Computed values

- Co2Pt [Cmcm], -3.6% uniaxial strain along [100], other dimensions held: r2SCAN+rVV10 near-Fermi-level density of states (DOS, window half-width ≈ 0.2 eV) 0.611 states/eV per atom, spin polarisation near the Fermi level -60.39 %, largest on-site spin moment 1.980 μ_B, orbital magnetic moment of the most magnetic element 0.045 μ_B, strain energy 18.37 meV atom⁻¹, axial stress under uniaxial loading (tensile positive) -14.10 GPa